Computed values

## Ca2 Cu2 Ga1 Mg3 in Cm, No. 8
DFT-r2SCAN results
remark: metallic, and in good metals electrons carry most of the heat
bulk over shear modulus: 1.87
longitudinal sound speed: 4.63 km/s
transverse sound speed: 2.59 km/s
mean sound speed: 2.88 km/s
Debye temperature: 307 K
minimum lattice thermal conductivity: 0.70 W/(m K)

## C5H3N2S2 in P21, No. 4
r2SCAN+rVV10 results
shear modulus: 6.5 GPa
Young's modulus: 17.0 GPa
Poisson ratio: 0.31
density: 1.86 g/cm³
hydrostatic bulk modulus: 14.1 GPa
universal anisotropy index: 8.8

## Ag4 Mg2 Zn5 in Fmmm, No. 69
DFT-r2SCAN results
energy of formation: -0.04 eV/atom

## N1 Zr2 in P42/mnm, No. 136
DFT-r2SCAN results
plasma frequency: 3.97 eV
rms Fermi velocity: 4.80 ×10⁵ m/s
resistivity times mean free path: 15.3 ×10⁻¹⁶ Ω m²
lowest plasma frequency: 3.10 eV
highest plasma frequency: 5.31 eV
resistivity times mean free path along best axis: 8.72 ×10⁻¹⁶ Ω m²